Simulation summary

Calculations on ScGaO₃ in R3c with r2SCAN yield a volume of 10.6 Å³ per atom.